DFT results

Task: estimate the DFT-r2SCAN result for Pb5CdS6 in C2/m.
Answer: formation energy from the elements -0.69 eV/atom

Task: estimate the DFT-PBEsol result for orthorhombic barium manganese fluoride (BaMnF₄) in Cmc2₁ (remark: not the ground state).
Answer: formation energy from the elements -3.07 eV/atom